DFT results

ZrIrPdAl(110) [F-43m], 9.0 Å film; DFT (PBEsol); E_vac − EF 4.17 eV
Sr4HgPb2(10-11) [R-3m], 9.6 Å film; HSE12; E_vac − EF 2.83 eV